Compound	Space group	Functional	Valence energy difference E(3+) − E(2+) [eV per ion]	Volume reduction of the trivalent state relative to the divalent state [%]
CaEu4N3	R-3m, rhombohedral	r2SCAN+U	0.19	9.5
EuCuP	P63/mmc, hexagonal	r2SCAN+U	0.65	9.2